1. Y5Gd3O12 [P1], N_i defect: r2SCAN change in total magnetic moment of the cell on adding one N atom -1 Bohr magnetons